First-principles data

r2SCAN+rVV10 gives Pnma CaTiO3(010)/R-3m RbLaO2(10-14) a work of separation W_sep of 2.40 J m-2, a minimum interfacial distance of 1.91 Å and a potential step due to the interface dipole of 3.06 eV.
DFT (r2SCAN) gives the ErSi/BeTe(110) interface an interface energy E_int of -0.446 J m-2.